DFT results

At the rev-vdW-DF2 level, the elementary step Ni(CH₂CHCH₂)₂(ads) + H(ads) → Ni(CH₂CHCH₂)(ads) + CH₃CHCH₂(ads) on NiSi(111) (Ni/Si termination) precovered with 2.6 H atoms/nm² (surface cell area 1.16 nm²) (remark: the layer rearranges into a higher form than its reference, and a lower one may exist) shows a Ni-C distance in the transition state (breaking bond) of 2.18 Å, a C-H distance in the transition state (forming bond) of 1.85 Å, a magnitude of the transition state's imaginary frequency (rigid slab) of 646 cm-1, a net Bader charge on the adsorbate in the transition state of -1.04 e and a zero-point correction to the forward barrier of -0.09 eV.
At the rev-vdW-DF2 level, the reaction Ni(CH2CHCH2)(Cp)* → Ni(CH2CHCH2)* + (Cp)* on Si-terminated NiSi2(111) precovered with 15.6 Ni per nm² (1.15 nm² cell) (remark: close to its periodic image, so may depend on the cell's size) shows a Ni-C distance in the transition state (breaking bond) of 2.69 Å, a magnitude of the transition state's imaginary frequency (rigid slab) of 85 cm-1, a net Bader charge on the adsorbate in the transition state of -0.42 e and a zero-point correction to the forward barrier of 0.04 eV.